Computed values

[r²SCAN+rVV10] rhombohedral InGeS3 (R-3): formation energy per atom = -0.57 eV per atom
[r²SCAN] Li4MoB4 (P-3m1): formation energy per atom = -0.25 eV per atom
[r²SCAN] tetragonal LaCdSb2 (P4/nmm): formation energy per atom = -0.76 eV per atom
[r²SCAN+rVV10] trigonal SrPb2Se3 (P-3m1): formation energy per atom = -1.23 eV per atom